Simulation summary

1. InGaZnO$_4$ quenched into the amorphous state at 3 K ps⁻¹, O atom (bonded to 2 Ga and 1 Zn; 2.61 Å from the defect) at interstitial H (charge -1; as H on metal; nearest metals Zn at 1.8 Å, Zn at 2.0 Å, Ga at 2.0 Å, Ga at 2.8 Å and Zn at 3.1 Å): DFT (r2SCAN) (remark: such values missed their lab check; a learned potential made the glass; usually not the lowest form at this charge) ¹⁷O quadrupole coupling C_Q (eQV_zz/h) -5.66 MHz, quadrupolar asymmetry 0.88